Computed values

With r2SCAN + spin-orbit coupling, we obtain for CaAgP in #129 a spin splitting ΔEVB of 0.00 meV, a coefficient α of the SOC-induced valence-band spin splitting of 0.00 eV Å, an energy separation of the spin-split conduction bands of 0.00 meV and a CB spin-splitting coefficient α of 0.00 eV Å.